Simulation summary

At the HSE06 level, Pt adsorbed on free-standing monolayer 1T-SnSe2 (remark: such sites, shapes and spins missed their lab check) shows a Δz of Pt above the outermost atomic plane (q = +1) of 0.11 angstrom, a Bader charge on Pt (q = +1) of -0.21 e, a total spin magnetisation (q = 0) of 0.0 μ_B, a nearest-neighbor Pt–Se distance in charge state 0 of 2.42 angstrom, a Δz of Pt above the outermost atomic plane (q = 0) of 0.11 angstrom and a Bader charge on Pt (q = 0) of -0.31 e.